Calculated properties

We ran r²SCAN+rVV10 on R-3m Sb2Te3(0001) on Fm-3m MgO(100) and found that its work of separation (WoS) is 0.32 J/m², its minimum atom–atom distance between film and substrate is 3.41 Å and its interfacial dipole energy is 0.08 eV.

We ran r²SCAN+rVV10 on a film of LaOF(001) on Pt(100) (remark: an idealized interface; this method failed its lab check) and found that its relaxed-ion interfacial 1/C is 0.2 m²/F and its relaxed-ion equivalent oxide thickness change ΔEOT is 0.1 Å.

We ran a dielectric-dependent hybrid with spin–orbit coupling on the PbHf0.5Ti0.5O3–BaZr0.5Ti0.5O3 heterointerface, (001) orientation, at the in-plane lattice constant of BaZr0.5Ti0.5O3 and found that its valence band step from BaZr0.5Ti0.5O3 to PbHf0.5Ti0.5O3 is 0.949 eV, its calculated energy gap of PbHf0.5Ti0.5O3 is 3.175 eV and its calculated energy gap of BaZr0.5Ti0.5O3 is 4.082 eV.

We ran r²SCAN with HSE06 band edges on YCu2 on 6H-SiC(0001) (remark: this method failed its lab check) and found that its n-type SBH is 1.01 eV and its p-type SBH is 1.90 eV.

We ran HSE06 hybrid DFT on Si in place of Al, Ga or In at the interface of In0.5Al0.5As on In0.5Ga0.5As(001) (1.44×10¹⁴ per cm²) and found that its segregation energy from bulk In0.5Ga0.5As is 0.02 eV, its segregation energy from bulk In0.5Al0.5As is -0.20 eV and its partition energy E_part (in In0.5Al0.5As − in In0.5Ga0.5As) is 0.22 eV.

We ran r²SCAN+rVV10 on a film of TiSe(10-10) on BAs(100) (remark: this method failed a lab check: work of separation) and found that its work of separation (WoS) is 2.95 J/m².

We ran r²SCAN+rVV10 on P4/nmm ZrSiSe(001) on P-3m1 HfS2(0001) and found that its minimum atom–atom distance between film and substrate is 3.38 Å and its interfacial dipole energy is -0.32 eV.

We ran HSE06 with spin–orbit coupling on the Zn0.875Cd0.125Te–Al0.625Ga0.375Sb heterointerface, (110) orientation, at the in-plane lattice constant of InAs and found that its valence band step from Al0.625Ga0.375Sb to Zn0.875Cd0.125Te is -0.548 eV, its calculated energy gap of Zn0.875Cd0.125Te is 1.850 eV and its calculated energy gap of Al0.625Ga0.375Sb is 1.227 eV.

When largely disordered Zn3Au in contact with a-Al2O3, with 4.5 O/nm² at the interface is calculated with r2SCAN meta-GGA (remark: a learned potential made the glass), the work function of the metal surface exposed by separating the interface is 5.178 eV.

When Fm-3m Pd(111) on R-3m Bi2Te3(0001) is calculated with r²SCAN+rVV10 (remark: this method failed a lab check: work of separation), the work of separation (WoS) is 1.94 J/m².

When a film of Co2MnSi(110) on Pd(110) is calculated with r²SCAN+rVV10, the work of separation (WoS) is 4.29 J/m², the minimum atom–atom distance between film and substrate is 2.44 Å and the work function of Co2MnSi minus that of Pd is -0.09 eV.

When Al0.25Ga0.75N(0001) with an a-SiO2 overlayer is calculated with r²SCAN with HSE06 band edges (remark: a learned potential made the glass; doubtful; this method missed its lab check), the IPE barrier Φ_e is 6.37 eV.